We ran HSE06 on La12NaO24Sn2V (space group R3) and found that its theoretical E_gap is 3.31 eV.
When F4Sn (space group I4/mmm) is calculated with r2SCAN+rVV10, the crystal density is 5.09 g/cm3, the ΔE vs. competing phases is -534 meV/atom and the cohesive energy (E_coh) is 4.03 eV atom⁻¹. Experimentally, it has a density of 4.78 g/cm³ (tetragonal, 298 K) and a cohesive energy of 3.69 eV per atom (heats of formation).